Calculated properties

1. CaF2 in Fm-3m, vanadium (V, which isn't a vacancy) on Ca's site: r2SCAN meta-GGA (remark: this charge state isn't settled) nearest-neighbor V-F distance (charge state -2) 2.10 Å, displacement of V from the lattice site in charge state -2 0.95 Å